Simulation summary

| formula | symmetry | system | theory | remark | result |
|---|---|---|---|---|---|
| LuMgPO | R-3m, rhombohedral | - | DFT-r2SCAN | without LO-TO splitting | top zone-centre optical mode 515 cm^-1 |
| LaPtSi2 | R-3m, rhombohedral | - | DFT-r2SCAN | - | ab-plane electron-phonon resistivity at room temperature 22.34 μΩ cm; phonon-limited electrical resistivity ρc at room temperature 26.14 μΩ cm; electron-phonon coupling strength λ 0.362; electronic MFP λe (T = 300 K) 8.629 nm |
| RhAl5 | P4/mmm, tetragonal | - | r2SCAN+rVV10 | - | near-Fermi-level density of states (DOS, window half-width ≈ 0.2 eV) 0.313 states/eV per atom; intraband plasma frequency ωp (isotropic average) 6.971 eV; c-axis unscreened plasma energy 6.401 eV; ρ × λ (directional average) 10.02 10⁻¹⁶ Ω m²; product of resistivity and electron mean free path in the ab plane 9.435 10⁻¹⁶ Ω m²; c-axis resistivity–mean free path product 11.43 10⁻¹⁶ Ω m² |
| MgBeCd4Se2Te4 | C2 | +1% uniaxial strain along [010] | DFT-PBEsol | doubtful | static εr 10.9 |
| PtBr3I | C2/m, monoclinic | - | rVV10 | - | formation enthalpy -0.57 eV per atom |
| Mg2NiAu | Fm-3m, cubic | - | DFT (LDA) | - | V/N 14.9 Å^3/atom |
| GeSi2 | Imma, orthorhombic | -1% strain applied along the [010] axis | PET-OMat-S (machine-learned potential) | - | average lattice thermal conductivity at room temperature 49.96 W/(m·K); Tr(κL)/3 at room temperature with zero isotopic mass variance 55.74 W/(m·K) |
| Hf3TaC4 | Pmmm | - | r2SCAN-L | - | near-Fermi-level density of states (DOS, window half-width ≈ 0.2 eV) 0.195 states/eV per atom |